DFT-HSE06 predicts that trigonal Hf3Zr2WN6 (space group P3m1) has a density of electronic states g(E) within roughly 0.4 eV on either side of the Fermi level of 0.254 states/eV per atom.